a free-standing (001) film of 3 cation layers cut from β (C2/m) Ga2O3 (indexed on a 12.2 × 3.0 × 5.8 Å cell, bare) was studied in PBEsol on r2SCAN+rVV10 geometries (remark: not checked against measurements; it may have no barrier to the lower form; only metastable), where its magnitude of the difference between its faces' vacuum levels equals 0.35 eV.
An ordered monolayer of the alkene C13H27N (Si-H* + R-CH=CH2 → Si-CH2CH2R*, R = 11-aminoundecyl) on Si(111), with one H on each top Si atom (3.91 molecules per nm², 2 per cell) was studied in r2SCAN+rVV10 on rev-vdW-DF2 geometries (remark: not checked against measurements), where its reaction energy per molecule (from the uncoated surface and the gas, negative if favourable) equals -2.53 eV.